Simulation summary

Be-doped antipolar orthorhombic Pbca HfO2 with 3.12% Be on the cation sites and 1.56% charge-compensating O vacancies on the O sites, epitaxial constraint: polar phase (111), biaxial strain +2%, orientation of lowest energy for this phase, 1 SQS, Hf31BeO63 by r2SCAN+rVV10 (remark: not checked against measurements) → energy relative to the polar Pca21 film 4.3 meV per formula unit
corundum (Al2O3), Ga_Al–Cl_O center, charge -1, atom: Cl with 3 Al at 2.13 to 2.23 Å, 1 Ga at 2.55 Å and 4 O at 2.69 to 2.74 Å, part of the defect by HSE06 ΔSCF on r2SCAN geometries (remark: such values missed their lab check, which had only other elements) → core-level Cl 2p binding-energy shift (relative to Cl on O's site at charge +1) -1.61 eV
hexagonal La2O3, N_O–Hf_La center, charge -2, at a 4-fold site of O, C1 but nearly Cs symmetry, local vibrational mode: the highest of 2, mainly a stretch of Hf-N by r²SCAN → share of the mode's kinetic energy (on the defect's N) 0.71, share of the mode's kinetic energy (on a nearby O, the highest in share of 3 such) 0.08, share of the mode's kinetic energy (on an O 2.84 Å from the defect's N) 0.07, share of the mode's kinetic energy (on a nearby O, the 2nd highest in share of 3 such) 0.07, share of the mode's kinetic energy (on a nearby O, the 3rd highest in share of 3 such) 0.04, angle of the motion from the c axis (for the defect's N) 85 degrees
m-HfO2, H_i–Nb_Hf center, net spin moment: 0 μB for charge +2, 1 μB for charge +1, metastable defect configuration for charge +1 by HISS (remark: the pair isn't bound at some charges; the host also self-traps holes; such values missed their lab check) → vertical emission energy if radiative (hole capture at charge +1) 2.94 eV, vertical photoionization energy (hole release from charge +2) 4.95 eV
splitting of surface-bound N2O into surface-bound N2 and O on the molybdenum (110) surface already carrying 2.3 cyclopentadienyl ligands per square nanometer, simulation cell of 1.75 nm² in the surface plane by harmonic transition-state theory on r2SCAN+rVV10//rev-vdW-DF2 (remark: the same calculation in rev-vdW-DF2 missed its lab check on clean surfaces' barriers; an adsorbed state may be short-lived; it may split as it lands) → log10 of the forward rate constant in s⁻¹ (200 °C) 12.8, log10 of the forward rate constant in s⁻¹ (300 °C) 12.9, log10 of the forward rate constant in s⁻¹ (400 °C) 13.0
cubic Ge (Fd-3m, No. 227), interstitial F at the 90° Shockley partial, Burgers vector 1/6⟨112⟩, line along ⟨110⟩, glide plane (111), core structure: glide set, with the single-period reconstruction, one defect per 16.1 Å of line by HSE06 on r2SCAN geometries (remark: the same calculation in r2SCAN missed its lab check in Si; the clean core has a lower form, which was corrected for; an electronic state is unsure) → binding energy to the dislocation (positive if they attract, Fermi level 0.04 eV above the valence band) 0.80 eV, binding energy to the dislocation (positive if they attract, Fermi level 0.61 eV above the valence band) 0.63 eV
amorphous ZrO2 sandwiched between TiN(001) electrodes with 5.2 additional O atoms/nm², O atom (bonded to 1 Ti at 1.87 Å and 2 Zr at 2.12 to 2.22 Å; 2.8 Å from the defect's centre; 1.9 Å into the amorphous ZrO2 from the electrode's outer plane) at F on O's site (1.9 Å into the amorphous ZrO2 from the electrode's outer plane) in a stack by PBEsol ΔSCF on r2SCAN geometries (remark: atoms' shifts narrowly missed their lab check; one small model of the interface; the shift's zero is unsure by a few tenths of an eV) → core-level O 1s binding-energy shift (relative to the mean line 3 to 5.5 Å from the metal in the amorphous ZrO2 without the defect) 0.00 eV, initial-state part of the O 1s shift (relative to the mean line 3 to 5.5 Å from the metal in the amorphous ZrO2 without the defect) 0.33 eV, final-state (screening) part of the O 1s shift (relative to the mean line 3 to 5.5 Å from the metal in the amorphous ZrO2 without the defect) -0.33 eV
cubic HfN (Fm-3m, No. 225), Ge_i center by PBEsol on r2SCAN geometries (remark: not checked against measurements; it pushes an atom of N off its site) → solution energy (against bulk Ge) 8.68 eV
tetragonal AlInP2 (P-4m2, No. 115), Ce_In center by DD-RSH-CAM (remark: not checked against measurements) → only stable charge 0.00 e
surface reaction N2H4* → NH2NH* + H* over Ru(10-15) at a Me-amd coverage of 2.4 per nm², 1.69 nm² cell, Me-amd: N,N'-dimethylacetamidinate by RPBE//rev-vdW-DF2 (remark: the barrier may be too high, as the path starts above the reactants' lowest state) → activation barrier from the adsorbed reactant 1.08 eV, reverse activation barrier from the separately adsorbed products 0.79 eV
tetragonal rutile SnO2, N_O–N_O center, charge +1, spin 1/2, about C1 symmetry, nucleus: O with 3 Sn at 2.04 to 2.10 Å, 2.68 Å from the atom with the most spin by HSE06 (remark: this charge is never the stable one) → isotropic ¹⁷O hyperfine coupling a 4.92 MHz, axial ¹⁷O hyperfine coupling b (A∥ = a + 2b) -7.05 MHz, quadrupole coupling eQVzz/h of ¹⁷O 6.47 MHz, field-gradient asymmetry η 0.17, net spin on the atom (in its Voronoi cell) 0.036 electrons, net p spin on the atom (in its PAW sphere) 0.030 electrons
cubic C (Fd-3m, No. 227), Zn_C center, charge 0, spin 1, about C2v symmetry, nucleus: C with 3 C at 1.49 to 1.50 Å and 1 Zn at 1.84 Å, with the most spin, mean of 2 alike by HSE06 → isotropic ¹³C hyperfine coupling a 35.7 MHz, axial ¹³C hyperfine coupling b (A∥ = a + 2b) 25.6 MHz, net spin on the atom (in its Voronoi cell) 0.420 electrons, net s spin on the atom (in its PAW sphere) 0.019 electrons, net p spin on the atom (in its PAW sphere) 0.280 electrons
O vacancy defect near the polar-face SiO2/4H-SiC interface, model no. 3, d = 5.3 Å into a-SiO2 from interface 1, 4H-SiC(0001) Si face / a-SiO2, 2 Si nearest neighbors by HSE06 (remark: one site in one model; one charge is only metastable; this method missed its lab check; includes rebonding) → mass-weighted displacement ΔQ between the charge states (+1/0) 13.1 amu^½ Å
α-cristobalite SiO2(101) with a single-silanol density of 4.9 nm⁻², loss peak (mostly the Si-O stretch of O bonded to Al and Si) in the infrared difference spectrum (after less before, reacting groups only, field normal to the surface, 20 cm-1 line width) of the step Al-O-H* + HfCl4 → Al-O-HfCl3* + HCl (earlier: AlMe3 monomer binds at O-H and loses Me as CH4, then H2O replaces the grafted group's Me with OH, releasing CH4 (twice)), lateral cell size 1.6 nm² by r2SCAN+rVV10 (remark: such values missed their lab check in r2SCAN+rVV10; the product may have lower forms) → harmonic wavenumber 1111 cm-1
clean titanium (0001) surface, ordered monolayer of the carboxylic acid C9H18O2 (R-COOH → RCOO* + ½ H2, R = octyl), 3.85 molecules/nm², 2 per cell by optB88-vdW on rev-vdW-DF2 geometries (remark: this kind of calculation missed its lab check; r2SCAN+rVV10's magnetism here may be an artefact; such changes were mostly too negative; noisy by about 0.05 eV; a carboxylate has bent over, and binds through its carbon too; without spin, though the layer may be magnetic) → change in work function on coating -1.46 eV
a-Ga2O3 containing one V_O, N = 180 atoms, sample 2 by r²SCAN (remark: a learned potential made the glass; not checked against measurements; the RPA puts such levels lower in energy) → transition level below conduction band (+2/0, between each charge's most stable site) 0.02 eV